DFT results

When rhombohedral MgAu<sub>4</sub>Zn<sub>2</sub>Sn (R-3m, no. 166) is calculated with r2SCAN, the states at the Fermi level per eV per atom of its element (Au 5d) is 0.070, the states at the Fermi level per eV per atom of its element (Zn 3d) is 0.006, the states at the Fermi level per eV per atom of its element (Sn 5s) is 0.077 and the states at the Fermi level per eV per atom of its element (Sn 5p) is 0.53.

When BaPdSn2 (Cmcm) is calculated with r2SCAN, the states at the Fermi level per eV per atom of its element (Ba 5d) is 0.48, the states at the Fermi level per eV per atom of its element (Pd 4d) is 0.29, the states at the Fermi level per eV per atom of its element (Sn 5s) is 0.061 and the states at the Fermi level per eV per atom of its element (Sn 5p) is 0.52.

When cubic Ag<sub>2</sub>ZnGa (Fm-3m, no. 225) is calculated with r2SCAN, the states at the Fermi level per eV per atom of its element (Ag 4d) is 0.038, the states at the Fermi level per eV per atom of its element (Zn 3d) is 0.004, the states at the Fermi level per eV per atom of its element (Ga 4s) is 0.072 and the states at the Fermi level per eV per atom of its element (Ga 4p) is 0.35.

When hexagonal CaMgAg (P-62m, no. 189) is calculated with r2SCAN, the states at the Fermi level per eV per atom of its element (Ca 3d) is 0.57 and the states at the Fermi level per eV per atom of its element (Ag 4d) is 0.027.